DFT results

Cs2GeI4 (I4/mmm)
functional: r2SCAN meta-GGA
CBM effective mass: 0.16 m_0

Zr3O (P6322), molybdenum at the zirconium position, sublattice concentration 1/18
functional: DFT (PBEsol)
near-Fermi-level density of states (DOS, window half-width ≈ 0.4 eV): 0.685 states/eV per atom